First-principles data

Crystal, Space group, Case, Theory, Remark, N↑ − N↓ in the atom's Voronoi cell [electrons]
monoclinic HfO2, P2_1/c, "defect pair of Sc replacing Hf and Al replacing Hf (Sc_Hf–Al_Hf), charge -1, spin 1/2, about C1 symmetry, nucleus: Sc with 7 O at 2.04 to 2.76 Å, part of the defect, 2.76 Å from the atom with the most spin", PBEsol on HSE06 geometries, this charge is never the stable one, 0.008
4H-SiC, P63mc, "vanadium (V, which isn't a vacancy) on Si's site next to interstitial H, 4H polytype, charge +1, spin 1/2, on the quasi-cubic site of Si, about C1 symmetry, nucleus: C with 3 Si at 1.87 to 1.91 Å and 1 V at 1.89 Å, 1.89 Å from the atom with the most spin", r2SCAN on HSE06 geometries, -, -0.039